4H-SiC (P63mc) with a substitutional Be concentration of 1.3×10²¹/cm³ (2.78% of C lattice sites) (neutral dopant in a periodic supercell, quasi-cubic site with 4 Si neighbors, undoped r2SCAN lattice parameters, 3m site symmetry, without SOC) was studied in HSE06 on r2SCAN geometries (remark: not checked against measurements; another form is close in energy, and other methods may prefer it; the valence band edge is ill-defined), where its calculated mean energy of the third-lowest minority-spin impurity band in the gap (above the valence band edge) equals 2.07 eV, its calculated bottom of the third-lowest minority-spin impurity band in the gap (above the valence band edge) equals 2.00 eV, its calculated top of the third-lowest minority-spin impurity band in the gap (above the valence band edge) equals 2.26 eV, its filling of the third-lowest minority-spin impurity band in the gap equals 0.0 %, its share on Be of the third-lowest minority-spin impurity band in the gap equals 26 % and its share on Be's neighbors of the third-lowest minority-spin impurity band in the gap equals 31 %.